Calculated properties

Crystal  Case  Functional  Remark  Electron-impact ionization rate coefficient (Maxwellian electrons, kT = 2 eV) [m³/s]  Electron-impact ionization rate coefficient (Maxwellian electrons, kT = 3 eV) [m³/s]  Electron-impact ionization rate coefficient (Maxwellian electrons, kT = 5 eV) [m³/s]  Electron-impact ionization rate coefficient (Maxwellian electrons, kT = 10 eV) [m³/s]
gaseous GeCl2(SMe2)  name: dichloro(dimethyl sulfide)germanium  binary-encounter-Bethe (BEB) theory on Hartree-Fock orbitals with an ωB97M-V threshold  not checked against measurements  5.7e-16  4.4e-15  2.8e-14  1.4e-13
gaseous GeH(NMe2)  name: (dimethylamido)hydridogermanium  binary-encounter-Bethe (BEB) theory on Hartree-Fock orbitals with an ωB97M-V threshold  not checked against measurements  5.7e-16  3.7e-15  2e-14  9.1e-14
gaseous PdO  name: palladium monoxide  binary-encounter-Bethe (BEB) theory on Hartree-Fock orbitals with an ωB97M-V threshold  not checked against measurements; Hartree-Fock's electronic state may differ from DFT's  1.8e-16  1.4e-15  9.2e-15  4.7e-14
gaseous CF2Cl  name: chlorodifluoromethyl radical  binary-encounter-Bethe (BEB) theory on Hartree-Fock orbitals with an ωB97M-V threshold  not checked against measurements  6.9e-17  6.4e-16  4.9e-15  3.1e-14
gaseous Mg(OH)2  name: dihydroxomagnesium  binary-encounter-Bethe (BEB) theory on Hartree-Fock orbitals with an ωB97M-V threshold  not checked against measurements  1.4e-16  1.3e-15  8.4e-15  4.4e-14
gaseous NFBr  name: bromofluoronitrogen  binary-encounter-Bethe (BEB) theory on Hartree-Fock orbitals with an ωB97M-V threshold  not checked against measurements  9.5e-17  9.1e-16  6.6e-15  3.7e-14
gaseous CH4  name: methane  binary-encounter-Bethe (BEB) theory on Hartree-Fock orbitals with an ωB97M-V threshold  not checked against measurements  2.7e-17  3.7e-16  3.5e-15  2.2e-14
gaseous HfF4(NH3)  name: amminetetrafluorohafnium  binary-encounter-Bethe (BEB) theory on Hartree-Fock orbitals with an ωB97M-V threshold  not checked against measurements; Hartree-Fock's electronic state may differ from DFT's  2.3e-17  3.8e-16  4.5e-15  3.8e-14
gaseous SiH3(NEt2)  name: (diethylamino)silane  binary-encounter-Bethe (BEB) theory on Hartree-Fock orbitals with an ωB97M-V threshold  not checked against measurements  4.3e-16  3.2e-15  2.1e-14  1.1e-13
gaseous AlH(iBu)  name: hydrido(isobutyl)aluminium  binary-encounter-Bethe (BEB) theory on Hartree-Fock orbitals with an ωB97M-V threshold  not checked against measurements  9.4e-16  5e-15  2.5e-14  1.1e-13
gaseous SbPhCl2  name: dichloro(phenyl)antimony  binary-encounter-Bethe (BEB) theory on Hartree-Fock orbitals with an ωB97M-V threshold  not checked against measurements  6.2e-16  4.9e-15  3.1e-14  1.6e-13
gaseous C2HF3  name: trifluoroethylene  binary-encounter-Bethe (BEB) theory on Hartree-Fock orbitals with an ωB97M-V threshold  not checked against measurements  7.2e-17  5.9e-16  4.2e-15  2.7e-14
gaseous BBr3(NCMe)  name: (acetonitrile)tribromoboron  binary-encounter-Bethe (BEB) theory on Hartree-Fock orbitals with an ωB97M-V threshold  not checked against measurements  7.8e-16  5.8e-15  3.4e-14  1.6e-13
gaseous NiI  name: nickel monoiodide  binary-encounter-Bethe (BEB) theory on Hartree-Fock orbitals with an ωB97M-V threshold  not checked against measurements; its ionization threshold is unsure; Hartree-Fock's electronic state may differ from DFT's  6.1e-16  4e-15  2e-14  8.2e-14
gaseous BCl2(NH2)  name: aminodichloroborane  binary-encounter-Bethe (BEB) theory on Hartree-Fock orbitals with an ωB97M-V threshold  not checked against measurements  1.5e-16  1.5e-15  1.2e-14  6.6e-14
gaseous IrCp(CO)(NMe3)  name: carbonyl(cyclopentadienyl)(trimethylamine)iridium  binary-encounter-Bethe (BEB) theory on Hartree-Fock orbitals with an ωB97M-V threshold  not checked against measurements; Hartree-Fock's electronic state may differ from DFT's  2.2e-15  1.1e-14  5e-14  2.2e-13
gaseous CoCl2(SMe2)  name: dichloro(dimethyl sulfide)cobalt  binary-encounter-Bethe (BEB) theory on Hartree-Fock orbitals with an ωB97M-V threshold  not checked against measurements; Hartree-Fock's electronic state may differ from DFT's  3.5e-16  3.2e-15  2.2e-14  1.2e-13
gaseous GeHMeCl2  name: dichloro(methyl)germane  binary-encounter-Bethe (BEB) theory on Hartree-Fock orbitals with an ωB97M-V threshold  not checked against measurements  1.8e-16  1.9e-15  1.5e-14  8.3e-14
gaseous Ta(CH2Ph)Cl4  name: (benzyl)tetrachlorotantalum  binary-encounter-Bethe (BEB) theory on Hartree-Fock orbitals with an ωB97M-V threshold  not checked against measurements; Hartree-Fock's electronic state may differ from DFT's  6.6e-16  5.5e-15  3.7e-14  2e-13
gaseous RuF2(CO)4  name: tetracarbonyldifluororuthenium  binary-encounter-Bethe (BEB) theory on Hartree-Fock orbitals with an ωB97M-V threshold  not checked against measurements; Hartree-Fock's electronic state may differ from DFT's  1.2e-16  1.2e-15  1e-14  7.1e-14
gaseous PtCl(CO)2  name: dicarbonylchloroplatinum  binary-encounter-Bethe (BEB) theory on Hartree-Fock orbitals with an ωB97M-V threshold  not checked against measurements; Hartree-Fock's electronic state may differ from DFT's  2.9e-16  2.4e-15  1.6e-14  8.3e-14
gaseous WMe4  name: tetramethyltungsten  binary-encounter-Bethe (BEB) theory on Hartree-Fock orbitals with an ωB97M-V threshold  not checked against measurements; Hartree-Fock's electronic state may differ from DFT's  9.9e-16  5.5e-15  2.9e-14  1.4e-13
gaseous LaCp2  name: bis(cyclopentadienyl)lanthanum  binary-encounter-Bethe (BEB) theory on Hartree-Fock orbitals with an ωB97M-V threshold  not checked against measurements; Hartree-Fock's electronic state may differ from DFT's  7.6e-15  2.4e-14  7.9e-14  2.6e-13
gaseous SiCl2(NCMe)  name: (acetonitrile)dichlorosilicon  binary-encounter-Bethe (BEB) theory on Hartree-Fock orbitals with an ωB97M-V threshold  not checked against measurements  6.9e-16  4.5e-15  2.5e-14  1.2e-13
gaseous ZrF4(OMe2)  name: (dimethyl ether)tetrafluorozirconium  binary-encounter-Bethe (BEB) theory on Hartree-Fock orbitals with an ωB97M-V threshold  not checked against measurements; Hartree-Fock's electronic state may differ from DFT's  4.9e-17  6.8e-16  7.3e-15  5.7e-14
gaseous MoCp2(OMe)  name: bis(cyclopentadienyl)(methoxo)molybdenum  binary-encounter-Bethe (BEB) theory on Hartree-Fock orbitals with an ωB97M-V threshold  not checked against measurements; Hartree-Fock's electronic state may differ from DFT's  1.7e-15  9.7e-15  4.9e-14  2.3e-13
gaseous BHEt  name: ethylhydridoboron  binary-encounter-Bethe (BEB) theory on Hartree-Fock orbitals with an ωB97M-V threshold  not checked against measurements  3.7e-16  2.2e-15  1.2e-14  5.8e-14
gaseous MeOCH2CH2OMe  name: 1,2-dimethoxyethane  binary-encounter-Bethe (BEB) theory on Hartree-Fock orbitals with an ωB97M-V threshold  not checked against measurements  2.4e-16  2e-15  1.4e-14  8.2e-14
gaseous Ru(CO)4(OH2)  name: aquatetracarbonylruthenium  binary-encounter-Bethe (BEB) theory on Hartree-Fock orbitals with an ωB97M-V threshold  not checked against measurements; Hartree-Fock's electronic state may differ from DFT's  6.3e-16  3.8e-15  2.1e-14  1e-13
gaseous GaFI  name: fluoroiodogallium  binary-encounter-Bethe (BEB) theory on Hartree-Fock orbitals with an ωB97M-V threshold  not checked against measurements  3.6e-16  2.7e-15  1.5e-14  7e-14
gaseous CuMe2  name: dimethylcopper  binary-encounter-Bethe (BEB) theory on Hartree-Fock orbitals with an ωB97M-V threshold  not checked against measurements; its ionization threshold is unsure; Hartree-Fock's electronic state may differ from DFT's  2.9e-16  2.1e-15  1.3e-14  6.5e-14
gaseous Rh(CO)  name: carbonylrhodium  binary-encounter-Bethe (BEB) theory on Hartree-Fock orbitals with an ωB97M-V threshold  not checked against measurements; Hartree-Fock's electronic state may differ from DFT's  4.3e-16  2.7e-15  1.4e-14  6.4e-14